Computed values

crystal, space group, system, method, result, expt.
Sn₃C₂Ge, P3m1, -, RPBE, theoretical band gap E_g 0.0 eV, -
Ag₂NiSn, Fm3̄m, -, PBEsol, cell volume per atom 16 Å³ per atom, -
antifluorite Mg₂C, -, -1.2% [001] uniaxial strain, PBEsol, density 2.554 g/cm³; average nearest-neighbor distance 2.339 Å; minimum distance from C to its nearest neighbors 2.339 Å; d_max from C to its first coordination shell 2.339 Å; avg. transverse strain ε_T 0.007 %, "unstrained Mg2C (cubic, Fm-3m): density = 2.503 g/cm³"
PbMgSSe, Pmm2, -, PBE, electron effective mass 0.12 m0, -
Fe₆Zn₂CSe, P4/mmm, -, PBEsol, density 7.002 g/cm³; average nearest-neighbor distance 2.109 Å; lattice parameter a 4.084 Å; c lattice constant 7.917 Å; avg. 1NN shell distance (Fe site) 1.986 Å, -
KLaTi₂O₆, Amm2, -, vdW-DF-C09, cell volume per atom 12 Å³ per atom, -
Fe₆PtAu, P4/mmm, -, optB88-vdW, density of states within about 0.2 eV of the Fermi energy 1.046 states/eV per atom; spin polarization near the Fermi level -52.29 %; maximum site-projected spin moment 2.580 μ_B, -
Li2SnWO6, R3, -, vdW-DF-cx, direction-averaged hole mass m_h (harmonic mean) 2.829 m0, -